Simulation summary

crystal	space group	case	functional	remark	defect formation energy ΔHD,q (q = +1, EF = EV) [eV]	defect formation energy ΔHD,q (q = 0, EF = EV) [eV]	defect formation energy ΔHD,q (q = -1, EF = EV) [eV]
SrLuCuS3	Cmcm	Zr on Lu's site, in the growth that favours it most	r2SCAN with HSE06 band edges	further charges may be stable	-1.21	0.43	3.12